{"compound": "PtVMoSe6", "space_group": "Cm", "method": "r2SCAN+rVV10+SOC", "mean atomic volume [A^3/atom]": 20.4}